DFT results

Mn4Ir3PtSn4 (P-43m) / PET-OMat-S (machine-learned potential) (remark: not the ground state) / incompressibility 108 GPa
Cu₃AgCd₂Ge₂S₂Te₆ (P1, #1) / MACE-MPA-0 (machine-learned potential) / incompressibility 43 GPa